Calculated properties

With SCAN, we obtain for MgPb4S5 in Immm a calculated widest gap near the Fermi level of 0.706 eV and a calculated gap between filled and empty levels of 0.706 eV.
With DFT-r2SCAN, we obtain for a neutral vacancy on the Mn sublattice in MnSnTe4Tl2 in I-42m (calculated in a cell of 32 atoms) (remark: not the ground state) a mean outward shift of the defect site's first shell of neighbours of 0.222 Å and a largest shift of a host atom of 0.431 Å.
Calculations on Al2GaNi4Y(10-10) in R-3m (5.8 Å thick film) with HSEsol yield a work function of 4.00 eV.
Calculations on RuIr3 in P-6m2 with rVV10 yield a density of states within about 0.4 eV of the Fermi level of 1.043 states/eV per atom.